[PET-OMAD-S (machine-learned potential)] orthorhombic Mg₅Zn (Pmmm, no. 47), substitutional Ag impurity at the Zn site (Ag_Zn), 1-in-12 replacement: substitution energy = -0.33 eV